compound	system	functional	remark	result
SrTiO3 crystallized in a perovskite lattice	(001) film at +2% biaxial strain, space group Ima2	GGA-PBEsol	not checked against measurements	calculated band gap 2.3 eV
zero-bias MIM junction of FE Hf0.5Zr0.5O2(111) (Pca2_1) with Ru(0001) on both sides	ordered alloy, 6 cation layers thick, Ru (hcp) strained to the film's in-plane lattice, single down-polarized domain, abrupt interfaces, polarization zero at cubic fluorite, top interface enriched by 1/2 N per topmost cation	r²SCAN+rVV10	not checked against measurements	out-of-plane polarization in the film's middle as a share of the bulk's 96 %